| crystal | space group | theory | result |
|---|---|---|---|
| orthorhombic Au2ZnAl6 | Immm | DFT-r2SCAN | elastic constant (C44) 67.5 GPa; elastic constant (C55) 35.5 GPa; elastic constant (C66) 66.5 GPa |
| triclinic GaPO3S | P1 | DFT-r2SCAN | elastic constant (C44) 19.2 GPa; elastic constant (C55) 26.6 GPa; elastic constant (C66) 22.7 GPa; elastic constant (C14) 14.3 GPa; elastic constant (C15) -2.3 GPa; elastic constant (C16) -2.7 GPa |
| LiIrIn2 | Fm-3m | DFT-r2SCAN | elastic constant (C11) 141 GPa; elastic constant (C12) 106 GPa; elastic constant (C44) 75.8 GPa |
| orthorhombic Zr6MoZn5 | Cmmm | DFT-r2SCAN | elastic constant (C44) 64.3 GPa; elastic constant (C55) 62.2 GPa; elastic constant (C66) 25.8 GPa |